Calculated properties

Q: What does r2SCAN-D4//ωB97X-D3(BJ) give for the gas-phase ion-pair formation e⁻ + SiCl(NMe2)3 → SiCl(NMe2)2⁻ + NMe2⁺ (rearranged) + e⁻ (remark: not checked against measurements)?
A: The thermochemical threshold E_th(0 K) is 8.35 eV.

Task: estimate the CCSD(T)//ωB97X-D3(BJ) result for the gas-phase dissociative ionization e⁻ + BCl2(OSiMe3) → BCl(OSiMe3) + Cl⁺ + 2 e⁻ (remark: not checked against measurements).
Answer: thermochemical threshold E_th(0 K) 18.03 eV

Task: estimate the CCSD(T)//ωB97X-D3(BJ) result for the ionizing collision of an electron with a free ZrCl4(AsH3) molecule producing ZrCl3(AsH3) + Cl⁺ + 2e (remark: not checked against measurements).
Answer: thermochemical threshold E_th(0 K) 17.65 eV

Q: What does CCSD(T)//ωB97X-D3(BJ) give for the gas-phase dissociative ionization e⁻ + SnH3(NHtBu) → SnH2(NHtBu) + H⁺ + 2 e⁻ (remark: not checked against measurements)?
A: The thermochemical threshold E_th(0 K) is 16.68 eV.

Task: estimate the CCSD(T)//ωB97X-D3(BJ) result for the gas-phase ion-pair formation e⁻ + MgCp(vinyl) → Mg(vinyl)⁺ + Cp⁻ + e⁻ (remark: not checked against measurements).
Answer: thermochemical threshold E_th(0 K) 8.61 eV

Q: What does PBE0-D3(BJ)//ωB97X-D3(BJ) give for the gas-phase dissociative electron attachment e⁻ + AsH2(hmds) → AsH(hmds) + H⁻ (hmds: bis(trimethylsilyl)amido) (remark: not checked against measurements)?
A: The thermochemical threshold E_th(0 K) is 2.16 eV.

Q: What does ωB97M-V//ωB97X-D3(BJ) give for the gas-phase dissociative electron attachment e⁻ + CrO2(NMe2)2 → CrO2(NMe2)⁻ + NMe2 (remark: not checked against measurements; the double hybrid and the other functionals disagree)?
A: The thermochemical threshold E_th(0 K) is -0.06 eV.

Task: estimate the PBE0-D3(BJ)//ωB97X-D3(BJ) result for InCl2(CF3COCHCOCF3) + e⁻ → InCl2 + [CF3COCHCOCF3]⁺ (rearranged) + 2 e⁻, gas phase (hfac: hexafluoroacetylacetonato) (remark: not checked against measurements).
Answer: thermochemical threshold E_th(0 K) 13.70 eV